{"compound": "Al2 As1 In1 Sb2", "space_group": "Cm", "method": "DFT (PBEsol)", "V/N [Å³ per atom]": 28.6}
{"compound": "Zn3Pb4S3Se4", "space_group": "R3m", "method": "DFT (PBEsol)", "density [g cm⁻³]": 7.358, "mean nearest-neighbour distance [Å]": 2.686, "lattice constant a [Å]": 3.941, "c lattice constant [Å]": 72.35, "mean Zn-site bond distance (CN = 6) [Å]": 2.689}
{"compound": "Al2 La1 O6 Sc1", "space_group": "P-3m1", "system": "under uniaxial strain of +1.5% in the [11-20] direction", "method": "QSGW", "computed Eg (direct) [eV]": 6.969, "50th-percentile optical transition energy [eV]": 12.87}
{"compound": "C1 Ta1 Ti2", "space_group": "P6_3/mmc", "method": "PET-OMat-S (machine-learned potential)", "lowest optical-branch frequency at the BZ center (negative for an imaginary mode) [cm⁻¹]": 25.69}